- RuCoSi2 [P21]: PET-OMat-S (machine-learned potential) VRH shear modulus G 94.50 GPa, Hill-averaged Young's modulus 245.5 GPa